Zn4Ag3CuLi [Imm2] by r2SCAN → ρ 8.242 g/cm^3, mean nearest-neighbor separation 2.619 Å, unit-cell edge length a 3.958 Å, lattice constant b 8.124 Å, lattice constant c 8.216 Å, average distance d_avg from Ag to the 12 nearest atoms 2.783 Å
Ga2In3P4Sb [Cm], (010)-oriented surface, 4.1 Å film by HSE06 → surface energy γ 0.51 J/m^2
Nb2VIr5 [Amm2] by PBEsol → D(E) averaged from about 0.4 eV below to about 0.4 eV above EF 0.744 states/eV per atom, spin polarization near EF 3.28 %, Voigt–Reuss–Hill shear modulus 163.2 GPa, E_VRH 416.4 GPa, highest phonon frequency at q = 0 for the cell used in the calculation 270.2 cm⁻¹, largest local magnetic moment (spin contribution) 0.477 Bohr magnetons
L12 Ni3Ge by PET-OMat-S (machine-learned potential) → heat of formation -0.28 eV/atom; vs experiment: formation enthalpy -117 kJ/mol